## rhombohedral CNTiV [R3m, rhombohedral]
HSE results
density of states within about 0.2 eV of the Fermi energy: 0.296 states/eV per atom
Fermi-surface average of v<sub>F</sub>: 5.748 10⁵ m/s

## tetragonal Fe<sub>2</sub>NbZr [P4/mmm, tetragonal]
rMS-RPBEl results
density of states within about 0.2 eV of the Fermi energy: 0.647 states/eV per atom
Fermi-surface average of v<sub>F</sub>: 4.182 10⁵ m/s
spin polarisation in the vicinity of the Fermi level: 51.06 %
max. atomic spin moment m<sub>s</sub>: 1.236 μB

## Si3C [R3m]
GGA-PBEsol results
density of states within about 0.2 eV of the Fermi energy: 0.224 states/eV per atom
Fermi-surface average of v<sub>F</sub>: 8.120 10⁵ m/s
isotropically averaged Drude plasma energy: 5.429 eV
bare in-plane plasma frequency ω<sub>p</sub>,ab: 5.648 eV
c-axis unscreened plasma energy: 4.961 eV
direction-averaged ρλ: 14.58 10⁻¹⁶ Ω m²

## cubic AlSb (aluminium antimonide) [Pa-3, cubic]
PET-OMAD-S+D3(BJ) (machine-learned potential) results
highest zone-center phonon frequency of the computed cell: 310.8 cm-1

## monoclinic MgO<sub>8</sub>P<sub>2</sub>Sn [C2/m, monoclinic], -0.5% (100) biaxial strain
GGA-PBEsol results
strain energy per atom: 0.381 meV/atom
direction-averaged in-plane stress σ<sub>ip</sub> (positive for tension): -1.072 GPa

## PtNi2Ga3 [P4/mmm]
HSE results
volume per atom: 12.9 Å³/atom

## orthorhombic Ba<sub>2</sub>S<sub>2</sub>Se [Cmc2<sub>1</sub>, orthorhombic]
MS1 results
alloy formation enthalpy from the Cmc21 parent compounds Ba<sub>2</sub>Se<sub>3</sub> and Ba<sub>2</sub>S<sub>3</sub>: 2.626 meV/atom

## tetragonal MoSi<sub>4</sub>Ti [P4/mmm, tetragonal]
r2SCAN+SOC results
E<sub>form</sub>: -0.41 eV per atom